## a bilayer of H-WSTe (Te-W-S from the bottom) on H-WSTe (S-W-Te from the bottom) in AbA AbA stacking, sites lettered from the bottom, anions in capitals
optB86b-vdW results
remark: not checked against measurements; sensitive to the choice of valence shells
energy relative to AbA BcB stacking: 66.45 meV per unit cell
interlayer spacing between the facing atomic planes: 4.172 Å